Calculated properties

DFT-LDA gives triclinic InAu2Bi in P-1 a density of states within about 0.4 eV of the Fermi level of 0.347 states/eV per atom.